DFT results

With HSE06, we obtain for a Rh_Ir center in Zn5CuIr2 (space group #139) (1 out of 8) an energy of substitution of -0.8 eV.

Calculations on the (100) facet of In5Sr (space group #65) (t_film = 9.4 Å) with HISS (remark: doubtful: it includes the strain energy of another functional's geometry) yield a γ_surf of 0.5 J m-2.

With revTPSS, we obtain for a Sc_Mo center in scheelite-type MoSrO4 (space group #88) (1 out of 4) a net spin magnetic moment per cell of 3 μ_B and a largest local spin magnetic moment μ_spin of 0.540 μ_B.

With r²SCAN+rVV10, we obtain for the (110) facet of CrW3V4 (space group #123) (t_film = 8.5 Å) a N(E) within ~0.2 eV of EF of 0.963 states/eV per atom.

Calculations on the (100) facet of InSr2As2 (space group #36) (t_film = 8.6 Å) with optB88-vdW yield an IP of 3.5 eV.

With GGA-PBEsol, we obtain for the (100) facet of Bi2Co2TaSc (space group #31) (t_film = 8.6 Å) (remark: doubtful: the gap is so narrow that the bands may be crossed or inverted) a theoretical band gap of 0.1 eV.

Calculations on the (100) surface of LaIrAuGa2 (space group P4/nmm) (8.6 Å film) with LDA yield a N(E) within ~0.2 eV of EF of 0.599 states/eV per atom.

With vdW-DF-C09, we obtain for a Sb_Bi center in BiSr3O6 (space group #148) (1 out of 4) a N(E) within ~0.4 eV of EF of 1.015 states/eV per atom.